Calculations on MgNbCo2 (P4/mmm, No. 123) with GGA-PBEsol yield a N(E) within ~0.2 eV of EF of 0.809 states/eV per atom, a spin polarisation in the vicinity of the Fermi level of 27.81 %, a polycrystalline shear modulus in the Voigt-Reuss-Hill approximation of 60.50 GPa, a polycrystalline Young's modulus (Hill) of 156.4 GPa, a second-order elastic constant C11 of 229.9 GPa and a second-order elastic constant C12 of 137.7 GPa.
Calculations on K6O2S (P-31m, No. 162) (at 6 GPa) with r²SCAN yield an average volume per atom of 23 A^3/atom.
With HSE, we obtain for Zr2AuCu (Cmmm, No. 65) (remark: without LO-TO splitting) a top zone-centre optical mode of 225 1/cm.
With mBEEF, we obtain for ScGaAl2N4 (Cmmm) (remark: doubtful) a harmonic average of the effective mass of holes over crystal directions of 0.605 m_e.
With GGA-PBEsol, we obtain for Cu2GeS3 (P31m, No. 157) a N(E) within ~0.4 eV of EF of 0.414 states/eV per atom.
With LAK, we obtain for MgO2 (Pa-3) (-3% biaxial strain in the (001) plane) an average volume per atom of 9 A^3/atom.
Calculations on VNi2 (Cmcm, No. 63) with TASK yield a N(E) within ~0.4 eV of EF of 0.746 states/eV per atom, a spin polarisation in the vicinity of the Fermi level of 8.46 % and a maximum atom-resolved spin moment of 0.705 μB.
With GGA-PBEsol, we obtain for Sc2Zr3Zn2 (R3m) a polycrystalline shear modulus in the Voigt-Reuss-Hill approximation of 41.30 GPa, a polycrystalline Young's modulus (Hill) of 107.2 GPa, a second-order elastic constant C11 of 158.1 GPa, a second-order elastic constant C12 of 57.36 GPa, a second-order elastic constant C13 of 48.87 GPa and a second-order elastic constant C33 of 168.1 GPa.